{"formula": "URu2Si2", "sg": "I4/mmm", "case": "(100) surface, 4.1 Å film", "xc": "GGA-PBEsol", "remark": "not the ground state", "density of states within about 0.2 eV of the Fermi energy [states/eV per atom]": 1.687, "spin polarization near the Fermi level [%]": 52.83, "maximum atom-resolved spin moment [μ_B]": 1.698}